DFT results

[DFT-r2SCAN] zinc blende gallium arsenide [F-43m, cubic], substitutional Mg on the Ga site paired with substitutional Sn on the Ga site, ground-state configuration in each charge state: relaxation volume in charge state 0 = 18.5 Å3, minimum dE_f/dε over defect orientations for biaxial tensile strain in the (001) plane, charge state 0 = -97 meV/%, biaxial strain coefficient of the defect formation energy ((001) plane, tensile positive), highest value over all orientations, charge state 0 = -93 meV/%, dE_f/dε for uniaxial stress ∥ [110] (ε > 0 in tension, q = 0, min. over orientations) = -49 meV/%, dE_f/dε for uniaxial stress ∥ [110] (ε > 0 in tension, q = 0, max. over orientations) = -43 meV/%
[harmonic transition-state theory on r2SCAN+rVV10//rev-vdW-DF2] reaction Co(EtCp)2* → Co(cyclo[C(CHCH3)CHCHCHCH])(EtCp)* + H* on Si-terminated CoSi2(111) precovered with 4.0 CH3 per nm², supercell area of 1.49 nm² (remark: the same calculation in rev-vdW-DF2 missed its lab check on clean surfaces' barriers; includes a transfer of charge that depends on the cell, and is probably overstated; may be too fast, as any rise to the separated fragments isn't counted): log10 k_fwd (s⁻¹) at 200 °C = 2.6, log10 k_fwd (s⁻¹) at 300 °C = 4.4, log10 k_fwd (s⁻¹) at 400 °C = 5.7
[DFT (LDA)] monoclinic (P21/c) Hf0.5Zr0.5O2 with Sr on 6.25% of the cation sites and compensating vacancies on 3.12% of the O sites, clamped to the polar phase's (111) plane at +2% biaxial strain, in its own lowest orientation, one quasi-random Hf15Zr15Sr2O62 cell (remark: not checked against measurements): total energy relative to the ferroelectric orthorhombic (Pca2_1) film = -3.4 meV per formula unit
[DD-r2SCAN] monoclinic hafnium oxide [P2_1/c, monoclinic], substitutional Ta on the Hf site paired with a H interstitial defect, total magnetic moment 0 μB for q = +2 and 1 μB for q = +1, metastable configuration at q = +1 (remark: one charge is never the lowest (negative U); the pair isn't bound at some charges; such values missed their lab check): emission bandwidth at 0 K for electron capture by a center of charge +2 = 0.55 eV
[r2SCAN+rVV10] α-cristobalite SiO2(101) slab bearing 4.9 single silanols (≡Si-OH) per square nanometer of surface, band of the O-H stretch of weakly hydrogen-bonded OH bonded to Si (3 modes per cell) at the reacting site after the step O-SiMe3* + Al2Me6 → O-Al2Me5* + SiMe4 (earlier: SiMe3(NMe2) binds at O-H and loses NMe2 as HNMe2), 1.6 nm² surface cell (remark: not checked against measurements; the product may have lower forms): out-of-plane IR intensity per cell = 200 km/mol
[DFT (LDA)] tetragonal ZrO2:Sn (P42/nmc, Sn at 6.25% of cations), in-plane lattice fixed to the polar phase's (111) plane at +2% biaxial strain, most stable orientation of this phase, one Zr30Sn2O64 special quasirandom structure (remark: the same calculation in r2SCAN+rVV10 missed its lab check; the tetragonal cell is distorted, and is tetragonal only on average): total energy relative to the ferroelectric orthorhombic (Pca2_1) film = 5.0 meV per formula unit
[ωB97M-V//ωB97X-D3(BJ)] gaseous BCl2(NC4H8), name: dichloro(pyrrolidino)borane (remark: the ion is at best metastable): B 2p component of the MO hosting the attached electron after geometry relaxation of the anion = 39 %, B 2s component of the MO hosting the attached electron after geometry relaxation of the anion = 15 %, Cl 3p component of the MO hosting the attached electron after geometry relaxation of the anion = 13 %, N 2p component of the MO hosting the attached electron after geometry relaxation of the anion = 9 %, H 1s component of the MO hosting the attached electron after geometry relaxation of the anion = 5 %, fraction of the excess-electron orbital not spanned by the occupied free-atom shells at the anion equilibrium geometry = 17 %
[r2SCAN with a full core hole] a-In–Ga–Zn–O with cation ratio In:Ga:Zn = 2:3:1, O atom (of a hydroxyl; neighbours Ga at 1.91 Å (which has 5 O), In at 2.16 Å (6 O); H at 0.979 Å; 0.98 Å from the defect) at interstitial H (charge +1; as a hydroxyl; nearest metals Ga at 2.4 Å, Ga at 2.7 Å, In at 2.7 Å, Zn at 2.8 Å and Ga at 2.9 Å) (remark: such values missed their lab check; a learned potential made the glass): O K-edge absorption onset shift relative to the same atom without the defect = 2.09 eV, O K-edge NEXAFS centroid shift referenced to the same atom without the defect = 0.86 eV
[PBEsol ΔSCF on r2SCAN+rVV10 geometries] bare Ge(100) slab with p(2×2) dimer buckling, surface Ge atom (bonded to 3 Ge, and to Cl of the adsorbate; 0.6 Å below the adsorbate-free surface's top heavy atom; one of 2 alike) beside the adsorbed product of the step TiCl4 → TiCl3* + Cl*, at a coverage of 0.78/nm² (remark: its lab check passed, but had no case like this; a 3p hole stands in for the 3d one; the product may have lower forms): binding energy E_b of the germanium 3d5/2 level with respect to the vacuum level of the surface without adsorbates (calibrated to one measured line) = 34.18 eV, Ge 3d5/2 core-level shift with respect to the substrate line = 0.36 eV
[DFT-r2SCAN] a-In–Ga–Zn–O with cation ratio In:Ga:Zn = 1:2:1, O atom (bonded to 1 In, 1 Ga and 1 Zn; 3.80 Å from the defect) at an O vacancy (charge +2; the missing O was bonded to 1 In and 2 Ga; nearest metals Ga at 2.0 Å, In at 2.4 Å, Ga at 3.0 Å, Ga at 3.1 Å and Ga at 3.2 Å) (remark: not checked against measurements; a learned potential made the glass; without the cell's charged background, about 0.2 eV higher per unit of positive charge; with the core hole its sign may differ): initial-state O 1s core-level shift (CLS) from the mean O binding energy in the defect-free film = -0.46 eV, initial-state ΔBE(O 1s) vs. the same atom without the defect = 0.07 eV
[DFT-PBEsol] 3C-silicon carbide [F-43m, cubic], interstitial S (S_i) diffusion, path: the lowest for long-range travel, charge +2 (remark: not checked against measurements): lowest eigenvalue of the saddle-point elastic dipole tensor relative to the orientation-averaged ground state (positive for lattice expansion) = -13.2 eV, middle eigenvalue of ΔP = P_saddle − ⟨P_ground state⟩, with ⟨ ⟩ the average over orientations (positive for lattice expansion) = -6.7 eV, largest principal value of the saddle-point elastic dipole tensor relative to the orientationally averaged ground-state dipole tensor (positive for lattice expansion) = 8.2 eV
[DFT-r2SCAN] Cl solute diffusion along the fcc-Cu Σ7 (321)/[-111] symmetric tilt GB (remark: this method missed its lab check): segregation energy relative to the most stable site in bulk Cu (negative = favourable) = -1.06 eV